First-principles data

According to r2SCAN+rVV10, ZnAl₂Te₂Se₂ in P1, no. 1 (600 K) has a κL along a of 3.2 W/mK, a lattice thermal conductivity κl in the b direction of 3.4 W/mK and a LTC along the c-axis of 3.9 W/mK.
According to PBEsol+SOC, barium iridium oxide (Ba₂IrO₃) in Immm, no. 71 has a plasma frequency ωp of 2.9 eV, a vF,rms of 0.42 ×10⁶ m/s, a sum of the spin-up and spin-down DOS at the Fermi energy of 0.31 per eV per atom, an electron-phonon coupling parameter λep of 0.10, a transport e-ph coupling strength (λtr) of 0.13 and a median phonon energy weighted by α_tr²F(ω)/ω of 21 meV.
According to r2SCAN+U and HSE06, dolomite-type CaCo(CO₃)₂ has a strongest IR peak position of 1408 cm⁻¹, an integrated intensity of the strongest infrared absorption band of 6157 km/mol, a ΣI_IR of 7852 km/mol and a maximum polar LO phonon wavenumber of 1571 cm⁻¹.
At the r2SCAN+SOC level, holes in Ba2HfO4 in Pbam shows a maximum PF/τ at room temperature of 20 ×10¹⁰ W/(m K² s), a maximum PF/τ at 600 K of 28 ×10¹⁰ W/(m K² s) and a maximum PF/τ at 900 K of 30 ×10¹⁰ W/(m K² s).
At the HSE06+SOC level, CB electrons in HfZrTiPd₄As₄ in Pm, no. 6 shows a Seebeck coefficient S at room temperature and doping concentration 1e+18 cm⁻³ of 3 μV K⁻¹, a Seebeck coefficient S at room temperature and doping concentration 1e+19 cm⁻³ of 2 μV K⁻¹, a Seebeck coefficient S at room temperature and doping concentration 1e+20 cm⁻³ of -3 μV K⁻¹ and a Seebeck coefficient S at room temperature and doping concentration 1e+21 cm⁻³ of -27 μV K⁻¹.
At the r2SCAN+rVV10 level, MgZnTe2 in Pmn21 shows a magnesium phonon band centre of 234 cm⁻¹, a zinc phonon band centre of 135 cm⁻¹ and a tellurium phonon band centre of 104 cm⁻¹.
According to r2SCAN+rVV10, silver indium tin selenide (AgInSnSe₄) in I4̄, no. 82 has a one-dimensional r.m.s. amplitude of vibration of silver atoms at 298 K of 0.167 Å, a one-dimensional r.m.s. amplitude of vibration of indium atoms at 298 K of 0.128 Å, a one-dimensional r.m.s. amplitude of vibration of tin atoms at 298 K of 0.114 Å and a one-dimensional r.m.s. amplitude of vibration of selenium atoms at 298 K of 0.126 Å.
According to r2SCAN+rVV10, Ba₂SiS₄ in P2₁/m, no. 11 has an average on-site harmonic force constant for barium of 69 N/m, an average on-site harmonic force constant for silicon of 316 N/m and an average on-site harmonic force constant for sulfur of 128 N/m.
At the r2SCAN+rVV10 level, K₆InTe₄Cl in P6₃mc, no. 186 shows a Ps of 5.4 μC/cm2, an upper bound on the polarization switching barrier of 56.9 meV per atom, a potential-well depth of the polar phase (upper limit) of 56.9 meV per atom and an energy of the nonpolar reference structure relative to the polar phase of 56.9 meV per atom.
At the r²SCAN level, BaPb₂IF₅ in P4/nmm, no. 129 shows a one-dimensional r.m.s. amplitude of vibration of barium atoms at 298 K of 0.120 Å, a one-dimensional r.m.s. amplitude of vibration of lead atoms at 298 K of 0.110 Å, a one-dimensional r.m.s. amplitude of vibration of iodine atoms at 298 K of 0.141 Å and a one-dimensional r.m.s. amplitude of vibration of fluorine atoms at 298 K of 0.139 Å.
At the r2SCAN+SOC level, p-type transport in BaCu₂GeSeS₃ in P1, no. 1 (remark: The undoped crystal's own electrons and holes change the coefficient by 10 μV/K or more up to 10¹⁸ per cm³ at 900 K, and the second set's often at heavier doping and lower temperature too. Those values hang on the gap, and on giving electrons and holes the same relaxation time. r2SCAN usually makes a gap too narrow. HSE06 gives these bands a gap of 1.60 eV) shows a Seebeck coefficient S at T = 600 K and doping concentration 1e+18 cm⁻³ of 541 μV K⁻¹, a Seebeck coefficient S at T = 600 K and doping concentration 1e+19 cm⁻³ of 345 μV K⁻¹, a Seebeck coefficient S at T = 600 K and doping concentration 1e+20 cm⁻³ of 163 μV K⁻¹ and a Seebeck coefficient S at T = 600 K and doping concentration 1e+21 cm⁻³ of 46 μV K⁻¹.
At the r²SCAN level, AuCrS2 in R-3m (at 600 K) shows a lattice thermal conductivity of 9.6 W/mK, an isotopically pure κph of 9.7 W/mK, a phonon thermal conductivity for a grain size of 100 nm of 6.2 W/mK, a thermal diffusivity due to phonons of 4.6 mm²/s, a ρc_v of 2.08 MJ/(m³ K) and a heat-capacity-weighted relative anharmonic linewidth (% of phonon frequency) of 3.0.
According to r2SCAN+rVV10, YAsS₄ in P1̄, no. 2 (600 K) has an ω at 50% κph accumulation (100 nm grains) of 40 cm⁻¹ and an ω at 90% κph accumulation (100 nm grains) of 126 cm⁻¹.
According to r2SCAN+rVV10, PtGeSeS₂ in C2/m, no. 12 (300 K) has a size of cubic forces relative to harmonic forces in per cent for classical thermal motion of 16, a percentage share of four-phonon interactions in the scattering of heat-conducting phonons of 10 and a percent of lattice heat conduction due to interband phonon tunneling of 0.00.
At the r2SCAN+U level, Ba3Zr2MoO9 in C2/m (remark: without LO-TO splitting) shows a highest Γ-point phonon frequency of 784 cm⁻¹.
According to r2SCAN+rVV10, Ag₃TaSe₃S in R3m, no. 160 has a silver phonon band centre of 88 cm⁻¹, a tantalum phonon band centre of 149 cm⁻¹, a selenium phonon band centre of 158 cm⁻¹ and a sulfur phonon band centre of 273 cm⁻¹.
At the r2SCAN+U level, CoAs₂O₄ in P4₂/m, no. 84 shows a u_rms,∥c(Co, 298 K) of 0.071 Å, a root mean square atomic displacement (Co, ⊥ c, 298 K) of 0.091 Å, a u_rms,∥c(As, 298 K) of 0.085 Å, a root mean square atomic displacement (As, ⊥ c, 298 K) of 0.093 Å, a u_rms,∥c(O, 298 K) of 0.083 Å and a root mean square atomic displacement (O, ⊥ c, 298 K) of 0.116 Å.
According to r²SCAN, lithium oxide (Li₂O₂) in P6̄m2, no. 187 (300 K) has a lattice thermal conductivity of 6.4 W/mK, an isotopically pure κph of 6.5 W/mK, a phonon thermal conductivity for a grain size of 100 nm of 5.8 W/mK, a thermal diffusivity due to phonons of 1.7 mm²/s, a ρc_v of 3.72 MJ/(m³ K) and a heat-capacity-weighted relative anharmonic linewidth (% of phonon frequency) of 6.6.
At the r2SCAN+SOC level, electrons in cotunnite (PbCl2) in Pnma shows a Seebeck coefficient S at room temperature and doping concentration 1e+18 cm⁻³ of -677 μV K⁻¹, a Seebeck coefficient S at room temperature and doping concentration 1e+19 cm⁻³ of -479 μV K⁻¹, a Seebeck coefficient S at room temperature and doping concentration 1e+20 cm⁻³ of -286 μV K⁻¹ and a Seebeck coefficient S at room temperature and doping concentration 1e+21 cm⁻³ of -120 μV K⁻¹.
At the r2SCAN+SOC level, zirconium titanium palladium arsenide (Zr₂TiPd₄As₄) in Pm, no. 6 (remark: The undoped crystal's own electrons and holes change the coefficient by 10 μV/K or more up to 10²⁰ per cm³ at 300 K, up to 10²¹ at 600 K and up to 10²¹ at 900 K, and the second set's often at heavier doping and lower temperature too. Those values, of which some even have their sign reversed, hang on the overlap, and on giving electrons and holes the same relaxation time. r2SCAN can close a real gap. HSE06 gives these bands no gap) shows a thermoelectric power of the undoped crystal along its least conducting principal axis at room temperature of -12 μV K⁻¹, a thermoelectric power of the undoped crystal along its least conducting principal axis at 600 K of -23 μV K⁻¹ and a thermoelectric power of the undoped crystal along its least conducting principal axis at 900 K of -36 μV K⁻¹.
According to r²SCAN, Bi2Ge2O7 in C2/m has a strongest IR peak position of 663 cm⁻¹, an integrated intensity of the strongest infrared absorption band of 2284 km/mol, a ΣI_IR of 10379 km/mol and a maximum polar LO phonon wavenumber of 946 cm⁻¹.
At the r²SCAN level, GaSb3(PO4)6 in R3 (at 600 K) shows a κL along a of 1.4 W/mK, a lattice thermal conductivity κl in the b direction of 1.4 W/mK and a LTC along the c-axis of 1.3 W/mK.
At the r²SCAN level, BaPt(AsO4)2 in C2/m shows a maximum polar LO phonon wavenumber of 903 cm⁻¹.
According to r2SCAN+U, cobalt manganese scandium oxide (CoMnSc₂O₆) in P2₁/c, no. 14 has a specific heat capacity at constant volume cV (T = 298 K) of 0.626 J/(g K).